Computed values

| Crystal | Space group | Functional | Mass per unit volume [g/cm^3] | Mean nearest-neighbour distance [angstrom] | a-axis length [angstrom] | Cell length b [angstrom] | Lattice constant c [angstrom] | Mean distance between the titanium site and the 6 closest atoms [angstrom] |
|---|---|---|---|---|---|---|---|---|
| BaTiInSi2 | Cmmm | DFT (PBE) | 5.025 | 2.732 | 11.01 | 11.29 | 3.785 | 2.697 |